{"compound": "ordered Hg0.375Zn0.625S0.5Te0.5", "space_group": "Pm", "system": "Sb-for-Te substitution (site 4 of 4), 1 in 8", "method": "PBEsol+D3(BJ)", "remark": "doubtful: it includes the strain energy of another functional's geometry", "substitution energy [eV]": 1.2}
{"compound": "BaAuCu", "space_group": "P-6m2", "system": "Zn-for-Au substitution, 1 in 8", "method": "PET-OMat-S (machine-learned potential)", "substitution energy [eV]": 0.9}
{"compound": "Ta2NbCN2", "space_group": "P3m1", "system": "B-for-N substitution (next to 6 Ta), 1 in 8", "method": "HSE06 hybrid DFT", "substitution energy [eV]": 3.7}
{"compound": "Cu4In", "space_group": "C2/c", "system": "Sn-for-In substitution, 1 in 6", "method": "HSE06 hybrid DFT", "remark": "doubtful: it includes the strain energy of another functional's geometry", "substitution energy [eV]": 0.0}
{"compound": "TiW2Mn", "space_group": "F-43m", "system": "Cr-for-Mn substitution, 1 in 8", "method": "r2SCAN meta-GGA", "substitution energy [eV]": 0.1}
{"compound": "WMoRu5Co", "space_group": "Amm2", "system": "Pd-for-Co substitution, 1 in 4", "method": "DFT (PBEsol)", "substitution energy [eV]": -0.1}
{"compound": "SrMnP", "space_group": "P4/nmm", "system": "Cr-for-Mn substitution, 1 in 8", "method": "r2SCAN meta-GGA", "substitution energy [eV]": 0.1}
{"compound": "Ca2Pt6Si3", "space_group": "P31m", "system": "As-for-Si substitution, 1 in 9", "method": "WC", "remark": "doubtful: it includes the strain energy of another functional's geometry", "substitution energy [eV]": 0.9}